{"formula": "Co3 In4", "sg": "R-3m, no. 166", "xc": "r2SCAN meta-GGA", "electrons per atom (filled shells, Co 3d)": 7.9, "band centre from the Fermi level (filled shells, Co 3d) [eV]": -1.86, "electrons per atom (filled shells, In 5s)": 1.1, "band centre from the Fermi level (filled shells, In 5s) [eV]": -6.33, "electrons per atom (filled shells, In 5p)": 2.3, "band centre from the Fermi level (filled shells, In 5p) [eV]": -3.75}
{"formula": "Mn1 S4 Zn3", "sg": "P3m1, no. 156", "xc": "r2SCAN meta-GGA", "bulk over shear modulus": 2.47, "longitudinal sound speed [km/s]": 5.35, "transverse sound speed [km/s]": 2.74, "mean sound speed [km/s]": 3.07, "Debye temperature [K]": 337, "minimum lattice thermal conductivity [W/(m K)]": 0.82}
{"formula": "Cs2KPbF8", "sg": "P2/m", "xc": "r2SCAN meta-GGA", "energy above hull [meV/atom]": 66, "cohesive energy [eV/atom]": 3.44, "density [g/cm³]": 4.29, "formation energy with spin-orbit coupling [eV/atom]": -2.414}
{"formula": "Ga1 O6 Sb1 Zr1", "sg": "P4_2nm, no. 102", "xc": "r2SCAN meta-GGA", "distance to the next valence band [eV]": 0.31}
{"formula": "C1 Nb1 Ti1", "sg": "P3m1, no. 156", "xc": "r2SCAN meta-GGA", "unscreened plasma energy of free electrons [eV]": 3.09, "least unscreened plasma energy over polarisations [eV]": 3.04, "lowest plasmon [eV]": 18.47, "sunlight absorbed by an opaque piece [%]": 48, "daylight through a 10 nm film [%]": 23, "width of hyperbolic range [eV]": 0.00}
{"formula": "C23H34O3", "sg": "P1, no. 1", "xc": "r2SCAN+rVV10", "bulk over shear modulus": 3.23, "longitudinal sound speed [km/s]": 3.91, "transverse sound speed [km/s]": 1.83, "mean sound speed [km/s]": 2.06, "Debye temperature [K]": 309, "minimum lattice thermal conductivity [W/(m K)]": 1.1}
{"formula": "Cs1 F6 Na1 Th1", "sg": "P-3, no. 147", "xc": "r2SCAN meta-GGA", "field gradient Vzz (Cs) [×10²¹ V/m²]": -3.97, "field gradient's asymmetry (Cs)": 0.00, "quadrupole coupling size (Cs) [MHz]": 0.329, "highest NQR line (Cs) [MHz]": 0.070, "field gradient Vzz (Na) [×10²¹ V/m²]": 1.59, "field gradient's asymmetry (Na)": 0.00}
{"formula": "Co2 Fe1 Gd2", "sg": "Immm, no. 71", "xc": "r2SCAN meta-GGA", "site moments (Gd) [μB]": 7.42, "site moments (Fe) [μB]": -2.76, "site moments (Co) [μB]": -1.52}
{"formula": "Ir1 O6 Rb2 Sr2", "sg": "C2/m, no. 12", "xc": "HSE06 hybrid DFT", "calculated band gap [eV]": 2.4}
{"formula": "Al9 Ba1 Ni2", "sg": "P6/mmm, no. 191", "xc": "r2SCAN meta-GGA", "width of hyperbolic range [eV]": 0.00, "mean interband ε2 from 800 to 2500 nm": 30}
{"formula": "Cu1 Hf2 La1 N4", "sg": "Cmcm, no. 63", "xc": "HSE06 hybrid DFT", "calculated least direct gap [eV]": 1.07, "calculated band gap with spin-orbit coupling [eV]": 1.01, "calculated least direct gap with spin-orbit coupling [eV]": 1.07}
{"formula": "Br6 Cs2 Hg1 Pu1", "sg": "Pmmn, no. 59", "xc": "r2SCAN+U", "calculated band gap [eV]": 0.6}